Calculated properties

According to r2SCAN meta-GGA, a neutral interstitial H atom in ordered In0.75Ga0.25P [P-43m] (pure-element reservoirs, 32-atom supercell) has a defect formation energy of 1.8 eV.
According to r2SCAN meta-GGA, the (11-20) surface of GaAl2Sb3 [P3m1] (4.3 Å film) has an ionization potential (IP) of 5.3 eV.
At the DFT (PBEsol) level, a C dopant on a N site (next to 6 Nb) in TaNb2N3 [P-6m2] (site fraction 1/12) (remark: doubtful) shows an electronic DOS in a window of about ±0.4 eV centered on the Fermi energy of 0.201 states/eV per atom.
According to optB88-vdW, a two-dimensional (2D) nanosheet of TaSnSe4 [P2/m] (layer count 2) has a calculated Eg of 0.0 eV.
At the DFT (PBE) level, a neutral vacancy on the Ta sublattice (site 1 of 3) in ZrTa5C6 [P-3m1] (pure-element reservoirs, 36-atom supercell) (remark: doubtful) shows a defect formation energy of 5.4 eV.
According to DFT-LDA, ordered Sc0.5In0.25Al0.25N [R-3m] (remark: doubtful: it includes the strain energy of another functional's geometry) has a formation energy from the elements of -1.7 eV per atom.
At the r2SCAN meta-GGA level, the (11-20) surface of Cd2PI [P3m1] (6.5 Å film) shows a conduction band minimum below the vacuum level of 3.7 eV.
At the DFT (PBE) level, MgAg3 [I4/mmm] shows an electronic DOS in a window of about ±0.2 eV centered on the Fermi energy of 0.276 states/eV per atom and a ⟨vF⟩ of 13.42 10⁵ m/s.
At the DFT (PBE) level, a slab cut parallel to the (111) plane of indium (t ≈ 10 Å, outermost In atoms replaced with Pb) (remark: doubtful) shows an electronic DOS in a window of about ±0.2 eV centered on the Fermi energy of 0.457 states/eV per atom.
According to DFT (PBEsol), a (100)-oriented surface of θ-Al2Cu [I4/mcm] (film 9.1 angstroms in thickness) (remark: doubtful) has an electronic DOS in a window of about ±0.2 eV centered on the Fermi energy of 0.389 states/eV per atom.
According to DFT (PBE), CuCdHf2O6 [R3] (remark: doubtful: a missing or small moment may come from starting with too little spin, or none) has a magnetization M of 0.0 μB per atom.
At the r2SCAN meta-GGA level, Ti5NbRu6 [I4/mmm] shows a formation energy from the elements of -0.8 eV per atom.